DFT results

Crystal	Symmetry	Theory	Result
BeSeO3·H2O	P2_12_12_1	r²SCAN	electron density of states mass 3.1 m_e; effective density of conduction states at 300 K 1.4e+20 per cm³; distance to the next conduction band 0.00 eV; hole mass 5.2 m_e; hole density of states mass 4.8 m_e; effective density of valence states at 300 K 2.6e+20 per cm³
RhVO4	Pnc2	r²SCAN	electron density of states mass 2.8 m_e; effective density of conduction states at 300 K 1.2e+20 per cm³; distance to the next conduction band 0.00 eV; hole mass 1.2 m_e; hole density of states mass 1.3 m_e; effective density of valence states at 300 K 3.6e+19 per cm³
C12A7	I-4	r²SCAN	electron density of states mass 0.54 m_e; effective density of conduction states at 300 K 9.9e+18 per cm³; distance to the next conduction band 1.24 eV; hole density of states mass 26 m_e; effective density of valence states at 300 K 3.3e+21 per cm³; distance to the next valence band 0.00 eV
cubic perovskite NiAgF3	-	r2SCAN+U	electron density of states mass 0.47 m_e; effective density of conduction states at 300 K 8e+18 per cm³; distance to the next conduction band of its spin 2.96 eV; hole mass 5.1 m_e; hole density of states mass 14 m_e; effective density of valence states at 300 K 1.3e+21 per cm³